When an O atom (bonded to 1 In, 1 Ga and 2 Zn; 2.92 Å from the defect) at interstitial H (charge -1; as a hydroxyl; nearest metals Ga at 2.4 Å, Zn at 2.4 Å, In at 2.7 Å, Ga at 3.0 Å and Ga at 3.0 Å) in In-Ga-Zn oxide (amorphous, 1:3:2 metal atomic ratio) is calculated with r2SCAN (remark: such values missed their lab check; a learned potential made the glass; metals trap two of the electrons, and in HSE06 such forms are almost never as stable as charge +1), the C_Q(¹⁷O) is -2.43 MHz and the ηQ is 0.79.
When an O atom (bonded to 2 In and 2 Zn; 2.56 Å from the defect) at an O vacancy holding one H (charge +1; as H on metal; the missing O was bonded to 4 In; nearest metals In at 2.1 Å, In at 2.2 Å, In at 2.4 Å, In at 2.8 Å and Zn at 3.7 Å) in In-Zn-O in the amorphous phase (In:Zn at. ratio 2:1) is calculated with r2SCAN (remark: not checked against measurements; a learned potential made the glass; the structure isn't a minimum in HSE06; without the cell's charged background, about 0.2 eV higher per unit of positive charge; with the core hole its sign may differ), the initial-state contribution to the O 1s binding energy shift from the average over O atoms in the defect-free film is 0.09 eV and the change in the atom's initial-state O 1s binding energy on introducing the defect is 0.36 eV.
When W on Hf's site in HfO2 (space group Pca21) (charge 0, spin 1, about C1 symmetry, nucleus: O with 1 W at 2.04 Å and 2 Hf at 2.13 to 2.14 Å, 2.04 Å from the atom with the most spin) is calculated with r2SCAN on HSE06 geometries (remark: the electron may be partly the host's own), the ¹⁷O CQ is 2.81 MHz and the atomic spin population (Voronoi partitioning) is 0.079 electrons.
When a N_O-V_Y pair in cubic yttrium oxide (space group Ia-3, #206) (charge -1, spin 1/2, on the Y site with 6 O at a mean 2.28 Å, about C1 symmetry, nucleus: Y with 6 O at 2.22 to 2.37 Å, 3.31 Å from the atom with the most spin) is calculated with HSE06 (remark: this charge is never the stable one; the isotropic part lacks core polarization), the yttrium-89 principal hyperfine coupling closest to zero is -0.66 MHz, the yttrium-89 principal hyperfine coupling of intermediate magnitude is -0.77 MHz and the ⁸⁹Y HFC principal value (largest in magnitude) is -1.87 MHz.
We ran PBEsol on r2SCAN geometries on Bi on W's site in WN (space group Pm-3m) (rich limits set by the pure elements or spontaneous vacancies, ignoring other compounds) (remark: not checked against measurements) and found that its solution energy of Bi under W-rich conditions, relative to bulk Bi is 6.33 eV and its solution energy of Bi under N-rich conditions, relative to bulk Bi is 5.24 eV.
We ran HSE06 on a S_O-F_i pair in alpha-quartz silica (space group P3_221, #154) (in its lowest form at each charge) (remark: the supercell may bias an open shell's anisotropy; not checked against measurements) and found that its ΔE^f (q = 0, hydrostatic, ΔV/V0 = -1.5%) is 126 meV, its ΔE^f (q = 0, hydrostatic, ΔV/V0 = +1.5%) is -114 meV, its formation enthalpy change of the defect in charge state 0 with -2% equibiaxial strain in the (001) plane is 366 meV, its formation enthalpy change of the defect in charge state 0 with +2% equibiaxial strain in the (001) plane is -294 meV, its formation energy at -1% strain under [100] uniaxial stress relative to the unstrained crystal, charge state 0, energetically most favourable orientation is 44 meV and its formation energy at +1% strain under [100] uniaxial stress relative to the unstrained crystal, charge state 0, energetically most favourable orientation is -106 meV.
We ran HSE06 ΔSCF on r2SCAN+rVV10 geometries on a C atom (in a molecule with no bond to the surface; bonded to 3 H and N; one of 2 alike) of intact adsorbed SiMe3(NMe2) on non-crystalline Si3N4 functionalized with NH2 at 4.3 groups/nm² and NH at 4.3 groups/nm² (coverage 0.86 per nm²) (remark: not checked against measurements; one small patch, and a learned potential made the glass; the surface is metastable, as it has a lower form) and found that its C 1s core-level shift (CLS) from the C site with 3 H and one N as nearest neighbors in an isolated DMATMS molecule is -0.93 eV.
We ran PBEsol (partly with r2SCAN force constants) + T-matrix and Boltzmann transport on the C_In defect in hexagonal indium nitride (charge +1, C relaxed off the site, no free-carrier scattering, 1e20 defects/cm³, averaged over directions) (remark: the same calculation in r2SCAN missed its lab check on dopants that give free carriers; the defect's scattering is probably a little low; from a small supercell, whose images affect the defect strongly; the host's gap nearly or wholly closes in this functional) and found that its κ_lat at 300 K with the defect modeled as a pure force-constant perturbation is 24.8 W/m-K.